r2SCAN+D3(BJ) gives SnPtSSe3 (No. 156) (applied [0001]–[11-20] shear of +2.25%) a ΔE vs. the undeformed cell of 0.441 meV per atom and a shear stress τ of 0.274 GPa.